Calculated properties

Q: What does r²SCAN give for tetragonal Ag1 As2 Ce1 [P4/nmm] (remark: doubtful: it includes the strain energy of another functional's geometry)?
A: The formation energy per atom is -0.88 eV per atom.

Q: What does GGA-PBEsol give for trigonal Hg1 Se1 Sn1 [P3m1]?
A: The formation energy per atom is -0.24 eV per atom.

Q: What does MACE-MPA-0 (machine-learned potential) give for monoclinic Ag1 La3 O6 [P2/m]?
A: The formation energy per atom is -2.80 eV per atom.

Task: estimate the HSE06 result for rhombohedral Bi2 Cs1 K2 Li1 Rb2 [R-3m].
Answer: formation energy per atom -0.45 eV per atom

Q: What does r²SCAN+rVV10 give for tetragonal Al3 Pd1 Sr1 [I4mm]?
A: The formation energy per atom is -0.56 eV per atom.

Task: estimate the GGA-PBEsol result for orthorhombic C1 Cr1 Mo1 [Ima2].
Answer: formation energy per atom 0.11 eV per atom

Q: What does GAM give for rhombohedral Ir3 Ti4 [R-3] (remark: doubtful: it includes the strain energy of another functional's geometry)?
A: The formation energy per atom is -0.65 eV per atom.

Q: What does PET-OMAD-S+D3(BJ) (machine-learned potential) give for stibnite Sb2S3?
A: The formation energy per atom is -0.42 eV per atom.
When Sb2S3 (Pnma) is measured, the formation enthalpy is -36 kcal/mol (298 K).